Calculated properties

compound & space group & functional & result \\
\hline
ordered Sc$_{0.5}$Ga$_{0.5}$N & Pmmn, No. 59 & PBEsol & Γ-point frequency of the computational cell's topmost phonon branch 631.3 1/cm \\
ordered CdSe$_{0.75}$S$_{0.25}$ & P-43m, No. 215 & Stillinger-Weber (force field) & Γ-point frequency of the computational cell's topmost phonon branch 344.4 1/cm; energy of mixing ΔE$_{mix}$ (reference states: CdS and CdSe, both in space group F-43m) 3.546 meV atom⁻¹ \\
ordered Hf$_{0.25}$Zr$_{0.25}$Ti$_{0.5}$O$_2$ & C2, No. 5 & PBEsol & Γ-point frequency of the computational cell's topmost phonon branch 835.4 1/cm; energy of mixing ΔE$_{mix}$ (reference states: HfTiO$_4$ and ZrTiO$_4$, both in space group C2) 0.695 meV atom⁻¹ \\
Y$_4$P$_2$S$_3$ & P-43m, No. 215 & PBE & Γ-point frequency of the computational cell's topmost phonon branch 362.6 1/cm; Poisson's ratio (Voigt–Reuss–Hill average) 0.403; v$_L$ (polycrystal) 4.351 km/s; transverse wave speed c$_T$ in a polycrystalline solid 1.752 km/s; elastic Debye temperature θ$_D$ 191.2 K \\
TeMoO$_6$ & P4cc, No. 103 & PBEsol & Γ-point frequency of the computational cell's topmost phonon branch 1035 1/cm \\
ordered CsCd$_{0.5}$Hg$_{0.5}$Br$_3$ & Fm-3m, No. 225 & PBE+D3(BJ) & Γ-point frequency of the computational cell's topmost phonon branch 172.4 1/cm \\
Al$_6$P$_3$SbAs$_2$ & Pm, No. 6 & GFN1-xTB (tight binding) & Γ-point frequency of the computational cell's topmost phonon branch 418.3 1/cm \\
cubic ruthenium diselenide & - & PBEsol & Γ-point frequency of the computational cell's topmost phonon branch 282.9 1/cm \\
ordered ScTa$_{0.5}$Nb$_{0.5}$O$_4$ & Cm, No. 8 & MACE-MPA-0 (machine-learned potential) & Γ-point frequency of the computational cell's topmost phonon branch 939.0 1/cm \\
HfTiZr2O8 & C222 & PBEsol & Γ-point frequency of the computational cell's topmost phonon branch 812.3 1/cm \\
AlGaSb2 & P-4m2 & PET-MAD-S 1.6 (machine-learned potential) & Γ-point frequency of the computational cell's topmost phonon branch 322.0 1/cm; energy of mixing ΔE$_{mix}$ (reference states: GaSb and AlSb, both in space group F-43m) 5.669 meV atom⁻¹ \\
ordered Ba$_{1.5}$Sr$_{0.5}$InTaO$_6$ & I4mm, No. 107 & MACE-MPA-0 (machine-learned potential) & Γ-point frequency of the computational cell's topmost phonon branch 780.5 1/cm \\